{"compound": "Sn2As2Se5", "space_group": "P-3m1, No. 164", "system": "ordered P-3m1 structure with 0% unlike-atom pairs", "method": "DFT (LDA)", "remark": "doubtful: it includes the strain energy of another functional's geometry", "energy per atom referenced to the P-3m1-ordered phase with 29% unlike pairs [meV atom⁻¹]": 33.50}
{"compound": "cadmium metavanadate (CdV2O6)", "space_group": "Amm2, No. 38", "method": "DFT-r2SCAN", "E_form [eV atom⁻¹]": -2.22}
{"compound": "Ni4Pt4RuFe", "space_group": "P4mm, No. 99", "system": "(110) plane strained biaxially by +1.5%", "method": "DFT-r2SCAN", "net magnetic moment μ [μB/atom]": 0.79}
{"compound": "RuNbLiSi", "space_group": "F-43m, No. 216", "method": "DFT (LDA)", "ν_VRH": 0.291, "polycrystalline longitudinal sound velocity [km s⁻¹]": 6.770, "transverse elastic wave velocity in the polycrystal [km s⁻¹]": 3.675, "θ_D from elastic constants [K]": 517.4}
{"compound": "ordered K0.5Na0.5SrCl3", "space_group": "R3, No. 146", "system": "(10-10) plane strained biaxially by -2.4%", "method": "DFT (LDA)", "CBM effective mass [m_0]": 0.42}
{"compound": "Sn2CuPd2Au", "space_group": "P3m1, No. 156", "system": "uniaxial [1-100] strain of +1%, laterally clamped", "method": "r²SCAN+D3(BJ)+SOC", "electronic DOS in a window of about ±0.2 eV centered on the Fermi energy [states/eV per atom]": 0.288, "ΔE vs. the undeformed cell [meV atom⁻¹]": 0.968, "σ (uniaxial, tension positive) [GPa]": 1.830}
{"compound": "MgPb2NSb", "space_group": "P4/mmm, No. 123", "method": "DFT-r2SCAN", "calculated density [g/cm^3]": 8.259, "mean nearest-neighbour distance [Å]": 2.549, "a [Å]": 5.337, "unit-cell edge length c [Å]": 4.056, "average Mg-site bond length (2 nearest neighbors) [Å]": 2.028}
{"compound": "Pb6S2SeTe3", "space_group": "Pmmm, No. 47", "system": "(001) plane strained biaxially by +1.5%", "method": "DFT-HSE06", "cell volume per atom [A^3/atom]": 32.0}
{"compound": "Pd3Mo", "space_group": "R-3m, No. 166", "method": "DFT-HSE06", "cell volume per atom [A^3/atom]": 14.9}
{"compound": "CoV7", "space_group": "Im-3m, No. 229", "method": "PBEsol+DMFT", "largest screened d-shell local moment in the paramagnetic phase [μ_B]": 0.268, "maximum equal-time d-shell moment [μ_B]": 1.909, "QP mass enhancement": 1.329}
{"compound": "Ni12Zr2Si7", "space_group": "P-3, No. 147", "system": "(11-20)-plane biaxial strain: -3.6%, cell clamped out of plane", "method": "DFT-r2SCAN", "electronic DOS in a window of about ±0.4 eV centered on the Fermi energy [states/eV per atom]": 0.453, "ΔE vs. the undeformed cell [meV atom⁻¹]": 47.40, "average in-plane stress (tensile positive) [GPa]": -18.82}
{"compound": "CuAgCdSiSe2Te2", "space_group": "P1", "method": "PET-MAD-S 1.6 (machine-learned potential)", "arithmetic mean of the Voigt and Reuss shear moduli [GPa]": 17.66, "Young's modulus (Voigt–Reuss–Hill average) [GPa]": 47.46, "ν_VRH": 0.344, "polycrystalline longitudinal sound velocity [km s⁻¹]": 3.627, "transverse elastic wave velocity in the polycrystal [km s⁻¹]": 1.770, "θ_D from elastic constants [K]": 198.0}
{"compound": "In3Co3Cu2", "space_group": "P-62m, No. 189", "method": "optPBE-vdW", "remark": "doubtful: it includes the strain energy of another functional's geometry", "E_form [eV atom⁻¹]": 0.30}
{"compound": "TaCo6Ti5", "space_group": "Cmmm", "system": "at 10 GPa", "method": "PBEsol+SOC", "remark": "doubtful", "net magnetic moment μ [μB/atom]": 0.24}
{"compound": "Al4Ga2AsP5", "space_group": "P3m1, No. 156", "method": "DFT-PBEsol", "remark": "without LO-TO splitting", "maximum zone-center phonon frequency (no LO-TO splitting) [cm⁻¹]": 463}
{"compound": "CuPt2Co3", "space_group": "C2/m, No. 12", "method": "DFT-PBEsol", "cell volume per atom [A^3/atom]": 12.3}
{"compound": "TaNbN2", "space_group": "P-3m1", "method": "DFT-PBEsol", "cell volume per atom [A^3/atom]": 10.6}
{"compound": "AgAu6Ti", "space_group": "C2/m, No. 12", "method": "DFT-PBEsol", "E_form [eV atom⁻¹]": -0.20}
{"compound": "ordered Mg0.5Zn0.5LaAl", "space_group": "Immm, No. 71", "method": "PET-MAD-S 1.6 (machine-learned potential)", "wavenumber of the lowest-lying optical phonon at the Brillouin zone centre (negative if imaginary) [cm⁻¹]": 72.70}
{"compound": "HfSi6CGe6", "space_group": "Cm, No. 8", "method": "PET-OMAD-S (machine-learned potential)", "E_form [eV atom⁻¹]": 0.16}
{"compound": "LiSr2O2I", "space_group": "R-3m, No. 166", "method": "DFT-r2SCAN", "E_form [eV atom⁻¹]": -2.43}
{"compound": "ordered Mg0.2Cd0.6Zn0.2S0.6Se0.4", "space_group": "Cm, No. 8", "system": "ordered Cm structure with 37% unlike-atom pairs", "method": "DFT-HSE06", "a [Å]": 13.75, "b [Å]": 4.129, "unit-cell edge length c [Å]": 10.15, "calculated density [g/cm^3]": 4.513, "mean nearest-neighbour distance [Å]": 2.478}
{"compound": "Pd3NiCo2", "space_group": "P3m1, No. 156", "system": "at the lattice parameters of Co2NiCu3", "method": "MGGAC", "net magnetic moment μ [μB/atom]": 0.87}
{"compound": "NiPt2Co3Pd2", "space_group": "I-4m2, No. 119", "system": "(100) plane strained biaxially by -1.5%", "method": "DFT-r2SCAN", "spin polarization near the Fermi level [%]": -65.66, "maximum atom-resolved spin moment [μ_B]": 2.232, "average in-plane stress (tensile positive) [GPa]": -3.636}